According to r2SCAN on r2SCAN+rVV10 geometries, a surface Pt atom (bonded to 9 Pt, and to N of the adsorbate; 0.1 Å above the adsorbate-free surface's top heavy atom; one of 2 alike) beside the adsorbed product of the step Hf(NMe2)4 → Hf(NMe2)3* + NMe2* on Pt(111) (clean surface) (adsorbate coverage of 0.94 per nm²) (remark: the program warned about the relaxation's electronic state; the product may have lower forms) has a ground-state Bader charge of Pt of 0.12 e, a net Bader charge of the core-ionized platinum atom, core-hole charge included of 0.14 e and a range of initial-state Pt 4f7/2 core-level shifts among like atoms (max − min) of 0.10 eV.